Calculated properties

According to DFT-r2SCAN, PbSiO3 (Pm-3m, cubic) (cell parameters taken from PbGeO3) has a νH of 0.235.